First-principles data

According to RPBE//r²SCAN+rVV10, the reaction C5HF6O2* + H2 → Hhfac + H* at a full inhibitor layer of hexafluoroacetylacetone (enol) (bound by Hhfac → C5HO2F6* + ½ H2; 2.7 per nm²) on bare Cu(111) (1.48 nm² cell) (remark: r2SCAN+rVV10 missed its lab check on layers' densities and losses; a lower path may exist) has an ETS − E(separated reactants) of 0.72 eV and a max ΔE‡ from a minimum on the path of 0.20 eV.

At the HSE06-D3(BJ)//r²SCAN+rVV10 with a ωB97M-V cluster correction level, the etch step (*Ge)SiCl3 + Cl(g) → *Ge• + SiCl4(g) (Cl• breaking the last Si-Ge back bond, from the Si side; once the site has reacted with 2 Cl2; Ge in place of two of the site's Si neighbours) on Si(100)-(2×1):Cl with one Cl on each dimer atom (1.18 nm^2 surface supercell) (remark: r2SCAN+rVV10 missed its lab check on barriers; includes the strain of a crowded layer; semilocal DFT tends to lower or remove radicals' barriers; without the halogen atom's spin-orbit coupling) shows a transition-state energy vs. reactants at infinite separation of 0.43 eV.

At the HSE06-D3(BJ)//r²SCAN+rVV10 level, the reaction O-H* + Ru(EtCp)2 → O-Ru(EtCp)* + EtCpH (Ru(EtCp)2 = bis(ethylcyclopentadienyl)ruthenium) at a full inhibitor layer of 3-hexyne (bound by hexyne + H* → C6H11*; 3.0 per nm²), less one molecule per cell, on m-ZrO₂(1̄11) hydroxylated with 4.5 bridging OH nm⁻² (simulation cell cross-section 1.33 nm²) (remark: not checked against measurements; the reference layer relaxed to a lower form) shows an ETS − E(separated reactants) of 1.43 eV, an activation energy from the adsorbed state of 2.23 eV, a transition-state energy difference between the inhibited and uninhibited surfaces (inhibited − uninhibited, each at its best site) of 0.64 eV, a reaction energy with the products still adsorbed, referenced to the separated reactants of 1.31 eV and a reaction energy between isolated reactants and isolated products of 2.34 eV.

At the rev-vdW-DF2//r²SCAN+rVV10 level, the reaction O-H* + Hf(NMe2)4 → O-Hf(NMe2)3* + HNMe2 (Hf(NMe2)4 = tetrakis(dimethylamido)hafnium) at a full inhibitor layer of (dimethylamino)trimethylsilane (bound by SiMe3(NMe2) + H* → SiC3H9* + C2H7N; 3.4 per nm²), less one molecule per cell, on a-InGaZnO₄ with a surface OH coverage of 6.9 per nm² (simulation cell cross-section 1.16 nm²) (remark: not checked against measurements; one patch of a glass that a learned potential made; the slab has a lower form) shows an ETS − E(separated reactants) of 0.58 eV, an activation energy from the adsorbed state of 1.27 eV, a transition-state energy difference between the inhibited and uninhibited surfaces (inhibited − uninhibited, each at its best site) of 2.21 eV, a reaction energy with the products still adsorbed, referenced to the separated reactants of -0.06 eV and a reaction energy between isolated reactants and isolated products of -0.24 eV.

At the HSE06-D3(BJ)//r²SCAN+rVV10 level, the reaction [C5H7O2]* + MoCl5 → Cl* + [C5H7O2]MoCl4* at a full inhibitor layer of acetylacetone (enol) (bound by Hacac + OH* → C5H7O2* + H2O; 3.6 per nm²), less one molecule per cell, on a-Al₂O₃ with a surface OH coverage of 7.2 per nm² (simulation cell cross-section 1.11 nm²) (remark: not checked against measurements; an unconfirmed saddle; its electronic state is in doubt; one patch of a glass that a learned potential made; the slab has a lower form) shows an ETS − E(separated reactants) of 1.17 eV and an activation energy from the adsorbed state of 1.92 eV.

At the rev-vdW-DF2//r²SCAN+rVV10 level, the reaction [C8H11O2Si]* + Mo(CO)6 → [C8H11O2Si]Mo(CO)5* + CO at a full inhibitor layer of trimethoxy(phenyl)silane (bound by SiPh(OMe)3 + H* → SiC8H11O2* + CH4O; 2.1 per nm²) on a-SiO₂ with a surface OH coverage of 4.1 per nm² (simulation cell cross-section 1.45 nm²) (remark: not checked against measurements; one patch of a glass that a learned potential made; the slab has a lower form) shows an ETS − E(separated reactants) of 0.76 eV, an activation energy from the adsorbed state of 1.29 eV, a reaction energy with the products still adsorbed, referenced to the separated reactants of 0.36 eV and a reaction energy between isolated reactants and isolated products of 0.56 eV.

According to rev-vdW-DF2//r²SCAN+rVV10, the reaction [C2H3O2]* + Hf(OtBu)4 → OtBu* + [C2H3O2]Hf(OtBu)3* (Hf(OtBu)4 = tetrakis(tert-butoxo)hafnium) at a full inhibitor layer of acetic acid (bound by AcOH + OH* → C2H3O2* + H2O; 6.7 per nm²), less one molecule per cell, on amorphous HfO2 with 6.7 OH per nm² (1.19 nm² cell) (remark: not checked against measurements; from a constrained structure, not a true saddle; one patch of a glass that a learned potential made; other bonds change too) has an ETS − E(separated reactants) of 1.11 eV.

According to r²SCAN+rVV10, the reaction Mo(CO)6 → Mo(CO)5* + CO* at a full inhibitor layer of (dimethylamino)trimethylsilane (bound by SiMe3(NMe2) → SiC5H14N* + ½ H2; 2.0 per nm²), less one molecule per cell, on Mo (110), bare (simulation cell cross-section 1.54 nm²) (remark: not checked against measurements; from a constrained structure, not a true saddle) has an ETS − E(separated reactants) of -5.93 eV and a transition-state energy difference between the inhibited and uninhibited surfaces (inhibited − uninhibited, each at its best site) of -0.62 eV.

At the PBE0-D3(BJ) on r²SCAN+rVV10 geometries level, the reaction Si-OH + HCl → Si-Cl + H2O of one molecule with one Si-OH bond in a-SiO₂ with OH:Si = 1:6 (Si₃₆O₇₅H₆ cell) (at one Si–O–H site with a 124° angle, chosen for a low-energy product, scissile bond 1.62 Å, 4 O on the attacked Si, 1 H and 1 Si on the leaving O) (remark: barely checked against measurements; the glass is a bond-switching model; probably about 0.2 eV too low, to judge by coupled cluster on molecules) shows an ETS (vs. free gas + empty glass) of 0.85 eV and an ETS − E(lowest state of the molecule beside the bond) of 1.09 eV.

At the r²SCAN+rVV10 level, the reaction Hf(NO3)4 → HfN4O12* (with its ring open) at a full inhibitor layer of bis(dimethylamino)dimethylsilane (bound by SiMe2(NMe2)2 → SiC6H17N2* + ½ H2; 1.9 per nm²) on Ru (0001), bare (simulation cell cross-section 1.57 nm²) (remark: not checked against measurements; the inhibitors move aside, over an unknown barrier) shows an ETS − E(separated reactants) of -2.55 eV, an activation energy from the adsorbed state of 0.27 eV and a reaction energy with the products still adsorbed, referenced to the separated reactants of -4.00 eV.

At the PBE0-D3(BJ) on r²SCAN+rVV10 geometries level, the reaction Si-CH3 + NH3 → Si-NH2 + CH4 of one molecule with one Si-CH3 bond in OSG (SiCOH) with one methyl group per Si atom (modeled as Si₂₂C₂₂O₃₃H₆₆) (attack on Si bonded to 3 O and 1 C, cleaving one typical 1.85 Å bond to C that carries 3 H and 1 Si, at 110°, 111° and 112° to that bond) (remark: barely checked against measurements; the glass is a bond-switching model; probably about 0.2 eV too low, to judge by coupled cluster on molecules) shows an ETS (vs. free gas + empty glass) of 2.38 eV and an ETS − E(lowest state of the molecule beside the bond) of 2.24 eV.

According to r²SCAN+rVV10, the reaction Hf-N + H2O → Hf-OH + H-N of one molecule with one Hf-N bond in amorphous Hf2Si2O5N2 (at one 2.17 Å bond picked as typical, with the attacked Hf bonded to 3 N and 5 O, and the leaving N to 1 Si and 3 Hf at angles of 90°, 109° and 125° to the bond) (remark: barely checked against measurements; a learned potential made the glass; other bonds change too; probably about 0.2 eV too low, to judge by coupled cluster on molecules; the search is unsure in glasses with a metal; the attacked bond doesn't fully break; a higher saddle may lie on the way) has an ETS (vs. free gas + empty glass) of 0.64 eV and an ETS − E(lowest state of the molecule beside the bond) of 0.93 eV.

At the r²SCAN+rVV10 level, the reaction Hf(MeCp)2Me(OMe) → C14H19HfO* + H* (by C-H scission; Hf(MeCp)2Me(OMe) = methoxo(methyl)bis(methylcyclopentadienyl)hafnium) at a full inhibitor layer of pyridine (bound by pyridine → C5H4N* + ½ H2; 4.7 per nm²), less one molecule per cell, on W (110), bare (simulation cell cross-section 1.48 nm²) (remark: not checked against measurements; the reference layer relaxed to a lower form) shows an ETS − E(separated reactants) of 0.49 eV, an activation energy from the adsorbed state of 1.51 eV and a transition-state energy difference between the inhibited and uninhibited surfaces (inhibited − uninhibited, each at its best site) of 3.42 eV.

According to r²SCAN+rVV10, the reaction N-H* + MoCl5 → N-MoCl4* + HCl at a full inhibitor layer of 1,2-ethanedithiol (bound by ethanedithiol + NH2* → C2H5S2* + NH3; 3.4 per nm²), less one molecule per cell, on a-Si₃N₄ with an areal density of 4.3 per nm² for NH₂ and 4.3 per nm² for NH (simulation cell cross-section 1.16 nm²) (remark: not checked against measurements; an unconfirmed saddle; its edge-sharing tetrahedra may be unusually reactive; one patch of a glass that a learned potential made; the reference layer relaxed to a lower form; the slab has a lower form) has an ETS − E(separated reactants) of -0.03 eV, an activation energy from the adsorbed state of 1.30 eV and a transition-state energy difference between the inhibited and uninhibited surfaces (inhibited − uninhibited, each at its best site) of 0.96 eV.

According to rev-vdW-DF2//r²SCAN+rVV10, the reaction Ru(EtCp)2 → C14H17Ru* + H* (by C-H scission, on the surface's metal atoms; Ru(EtCp)2 = bis(ethylcyclopentadienyl)ruthenium) at a full inhibitor layer of bis(dimethylamino)dimethylsilane (bound by SiMe2(NMe2)2 → SiC4H12N* + C2H6N*; 1.1 per nm²) on bare TiN(100) (1.78 nm² cell) (remark: not checked against measurements; from a constrained structure, not a true saddle) has an ETS − E(separated reactants) of 1.08 eV, an activation energy from the adsorbed state of 1.73 eV and a transition-state energy difference between the inhibited and uninhibited surfaces (inhibited − uninhibited, each at its best site) of 0.60 eV.

At the rev-vdW-DF2 on r²SCAN+rVV10 geometries level, the reaction Si-O + HF → Si-F + H-O of one molecule with one Si-O bond in porous organosilicate glass (SiCOH) with a CH3:Si ratio of 2:3 (Si₂₇C₁₈O₄₅H₅₄ model) (site-averaged over 3 representative bonds) (remark: barely checked against measurements; the glass is a bond-switching model; probably about 0.2 eV too low, to judge by coupled cluster on molecules) shows an ETS (vs. free gas + empty glass) of 0.90 eV and an ETS − E(lowest state of the molecule beside the bond) of 1.32 eV.

At the PBE0-D3(BJ) on r²SCAN+rVV10 geometries level, the reaction Si-O + NH3 → Si-NH2 + H-O of one molecule with one Si-O bond in Al₂SiO₅ with an amorphous structure (at one 1.57 Å bond chosen for a low-energy saddle point, where the Si under attack has 4 O neighbours and the leaving O has 1 Si and 1 Al, its other bond lying at 147° to this one) (remark: barely checked against measurements; a learned potential made the glass; other bonds change too; probably about 0.2 eV too low, to judge by coupled cluster on molecules; the search is unsure in glasses with a metal; the attacked bond doesn't fully break) shows an ETS (vs. free gas + empty glass) of 0.67 eV.

According to r²SCAN on r²SCAN+rVV10 geometries, the reaction Si-O + NH3 → Si-NH2 + H-O of one molecule with one Si-O bond in borophosphosilicate glass with three B and two P to 14 Si (modelled as Si28B6P4O75) (at one 1.61 Å bond picked as typical, with the attacked Si bonded to 4 O, and the leaving O to 2 Si at an angle of 139° to the bond) (remark: barely checked against measurements; the glass is a bond-switching model; probably about 0.2 eV too low, to judge by coupled cluster on molecules; a higher saddle may lie on the way) has an ETS (vs. free gas + empty glass) of 1.81 eV and an ETS − E(lowest state of the molecule beside the bond) of 2.08 eV.

According to PBE0-D3(BJ) on r²SCAN+rVV10 geometries, the reaction Si-CH3 + HF → Si-F + CH4 of one molecule with one Si-CH3 bond in hydrogenated amorphous silicon carbide (SiC:H) with 42% H (modelled as Si40C44H60) (at one 1.88 Å bond picked as typical, with the attacked Si bonded to 4 C, and the leaving C to 3 H and 1 Si at angles of 106°, 108° and 120° to the bond) (remark: barely checked against measurements; the glass is a bond-switching model; probably about 0.2 eV too low, to judge by coupled cluster on molecules) has an ETS (vs. free gas + empty glass) of 1.87 eV and an ETS − E(lowest state of the molecule beside the bond) of 2.12 eV.

According to r²SCAN+rVV10, the reaction Si-O + HF → Si-F + H-O of one molecule with one Si-O bond in Si₄O₅N₂ with an amorphous structure (one site selected for low final-state energy, d(Si–O) = 1.65 Å, ∠Si–O–Si = 91°, attacked Si with 2 O and 2 N neighbors, leaving O with 2 Si) (remark: barely checked against measurements; a learned potential made the glass; probably about 0.2 eV too low, to judge by coupled cluster on molecules; the attacked bond doesn't fully break) has an ETS (vs. free gas + empty glass) of 0.30 eV and an ETS − E(lowest state of the molecule beside the bond) of 0.46 eV.

According to PBE0-D3(BJ) on r²SCAN+rVV10 geometries, the reaction P-O + H2O → P-OH + H-O of one molecule with one P-O bond in Si₃₂P₄O₇₄ supercell representing PSG with Si/P = 8 (at one 1.56 Å bond chosen for a low-energy saddle point, where the P under attack has 4 O neighbours and the leaving O has 1 P and 1 Si, its other bond lying at 153° to this one) (remark: barely checked against measurements; the glass is a bond-switching model; other bonds change too; probably about 0.2 eV too low, to judge by coupled cluster on molecules; the highest of 2 saddles; the H passes by way of another atom; a higher saddle may lie on the way) has an ETS (vs. free gas + empty glass) of 0.92 eV and an ETS − E(lowest state of the molecule beside the bond) of 1.40 eV.

According to rev-vdW-DF2//r²SCAN+rVV10, the reaction PH3(g) → PH2* + H* (dissociative adsorption) at two neighbouring atoms of a step's edge (bare Si and bare Si) on otherwise H-terminated 4H-SiC(0001̄) with bilayer steps (periodic surface cell, 2.62 nm²) (remark: r2SCAN+rVV10 missed its lab check on barriers; a barrierless path may exist; a spin crossing wasn't calculated; a structure isn't fully relaxed; its electronic state is in doubt) has a saddle-point energy relative to the separated reactants of -0.54 eV.

At the r²SCAN+rVV10 level, the reaction O-H* + MoCl5 → O-MoCl4* + HCl at a full inhibitor layer of (dimethylamino)trimethylsilane (bound by SiMe3(NMe2) + H* → SiC3H9* + C2H7N; 3.4 per nm²), less one molecule per cell, on a-TiO₂ with a surface OH coverage of 4.1 per nm² (simulation cell cross-section 1.46 nm²) (remark: not checked against measurements; one patch of a glass that a learned potential made) shows an ETS − E(separated reactants) of -0.20 eV, an activation energy from the adsorbed state of 0.73 eV, a transition-state energy difference between the inhibited and uninhibited surfaces (inhibited − uninhibited, each at its best site) of 0.78 eV, a reaction energy with the products still adsorbed, referenced to the separated reactants of -1.52 eV and a reaction energy between isolated reactants and isolated products of -1.24 eV.

At the ωB97M-V//r²SCAN+rVV10 level, the reaction [C2H5O]* + MoO2Cl2 → Cl* + [C2H5O]MoO2Cl at a full inhibitor layer of ethanol (bound by EtOH + OH* → C2H5O* + H2O; 3.4 per nm²), less one molecule per cell, on amorphous WO₃ with 4.1 × 10¹⁴ OH/cm² (model of W native oxide) (simulation cell cross-section 1.46 nm²) (remark: not checked against measurements; from a constrained structure, not a true saddle; one patch of a glass that a learned potential made; the true top may be higher) shows an ETS − E(separated reactants) of 0.19 eV and an activation energy from the adsorbed state of 1.00 eV.

At the rev-vdW-DF2//r²SCAN+rVV10 level, the reaction O-H* + Ru(tmm)(CO)3 → O-Ru(CO)3(tmm·H)* (Ru(tmm)(CO)3 = tricarbonyl(trimethylenemethane)ruthenium) at a full inhibitor layer of acetic acid (bound by AcOH + OH* → C2H3O2* + H2O; 5.7 per nm²), less one molecule per cell, on wurtzite CoO(0001) with 5.7 bridging OH per nm² (a model of cobalt's native oxide) (1.40 nm² cell) (remark: not checked against measurements; a higher saddle may lie on the way; an unconfirmed saddle; this method nearly closes the oxide's gap) shows an ETS − E(separated reactants) of 0.99 eV, an activation energy from the adsorbed state of 1.56 eV and a transition-state energy difference between the inhibited and uninhibited surfaces (inhibited − uninhibited, each at its best site) of 0.55 eV.

At the rev-vdW-DF2//r²SCAN+rVV10 level, the reaction O-[C3H9Si]* + MoO2Cl2 → O-MoOCl2(O[C3H9Si])* at a full inhibitor layer of (dimethylamino)trimethylsilane (bound by SiMe3(NMe2) + H* → SiC3H9* + C2H7N; 2.5 per nm²) on a-Si₂N₂O (NH₂: 1.7 nm⁻², OH: 3.4 nm⁻², NH: 3.4 nm⁻²) (simulation cell cross-section 1.18 nm²) (remark: not checked against measurements; its edge-sharing tetrahedra may be unusually reactive; one patch of a glass that a learned potential made; the slab has a lower form) shows an ETS − E(separated reactants) of 1.45 eV, an activation energy from the adsorbed state of 1.82 eV and a reaction energy with the products still adsorbed, referenced to the separated reactants of -0.05 eV.

According to r²SCAN on r²SCAN+rVV10 geometries, the reaction Si-C + H2O → Si-OH + H-C of one molecule with one Si-C bond in H-containing amorphous SiBCN (8 at.% H, simulated as Si₂₈B₂₄N₅₄C₈H₁₀) (single site chosen for a low-energy transition state: bond length 1.93 Å, Si under attack with 3 N and 1 C neighbors, departing C with 2 B and 2 Si neighbors and angles to the bond of 95°, 112° and 129°) (remark: barely checked against measurements; the glass is a bond-switching model; other bonds change too; this glass's gap and easiest reactions may be those of defects; probably about 0.2 eV too low, to judge by coupled cluster on molecules; a higher saddle may lie on the way) has an ETS (vs. free gas + empty glass) of -0.16 eV and an ETS − E(lowest state of the molecule beside the bond) of 0.34 eV.

According to PBE0-D3(BJ) on r²SCAN+rVV10 geometries, the reaction As-As + H2O → As-OH + H-As of one molecule with one As-As bond in As₂Se₃ with an amorphous structure (at one 2.57 Å bond picked for a low transition state and for a low product, with the attacked As bonded to 2 Se and 1 As, and the leaving As to 2 Se and 1 As at angles of 97° and 98° to the bond) (remark: barely checked against measurements; a learned potential made the glass; probably about 0.2 eV too low, to judge by coupled cluster on molecules; a higher saddle may lie on the way) has an ETS (vs. free gas + empty glass) of 1.04 eV and an ETS − E(lowest state of the molecule beside the bond) of 1.37 eV.

At the PBE0-D3(BJ) on r²SCAN+rVV10 geometries level, the reaction Si-O + H2O → Si-OH + H-O of one molecule with one Si-O bond in amorphous organosilicate dielectric (SiCOH) averaging 0.33 methyl groups per silicon atom (simulated as Si₃₀C₁₀O₅₅H₃₀) (scission of a representative 1.6 Å bond, with 4 O around the attacked silicon and 2 Si subtending 145° at the leaving oxygen) (remark: barely checked against measurements; the glass is a bond-switching model; probably about 0.2 eV too low, to judge by coupled cluster on molecules) shows an ETS (vs. free gas + empty glass) of 1.32 eV and an ETS − E(lowest state of the molecule beside the bond) of 1.60 eV.

According to HSE06-D3(BJ)//r²SCAN+rVV10, the reaction HfCl4 → HfCl3* + Cl* on wurtzite-phase ZnO(0001) hydroxylated to a coverage of 5.6 bridge-bonded OH per nm² (simulation cell cross-section 1.08 nm²) (remark: r2SCAN+rVV10 missed its lab check on barriers; the polar slab has an unscreened field) has an ETS − E(separated reactants) of -3.58 eV.

At the optB88-vdW//r²SCAN+rVV10 level, the reaction MoO2Cl2 → MoO2Cl* + Cl* at a full inhibitor layer of 3-hexyne (bound by hexyne → C6H9* + ½ H2; 3.4 per nm²), less one molecule per cell, on bare Co(0001) (1.47 nm² cell) (remark: not checked against measurements; from a constrained structure, not a true saddle; the reference layer relaxed to a lower form) shows an ETS − E(separated reactants) of -2.45 eV.

At the ωB97M-V//r²SCAN+rVV10 level, the reaction [C5H13O2Si]* + Ru(tmm)(CO)3 → [C5H13O2Si]Ru(tmm)(CO)2* + CO (Ru(tmm)(CO)3 = tricarbonyl(trimethylenemethane)ruthenium) at a full inhibitor layer of trimethoxy(propyl)silane (bound by Si(nPr)(OMe)3 + H* → SiC5H13O2* + CH4O; 1.6 per nm²) on a-Ta₂O₅ with a surface OH coverage of 4.7 per nm² (simulation cell cross-section 1.27 nm²) (remark: not checked against measurements; an unconfirmed saddle; one patch of a glass that a learned potential made; the slab has a lower form) shows an ETS − E(separated reactants) of 1.01 eV and an activation energy from the adsorbed state of 1.73 eV.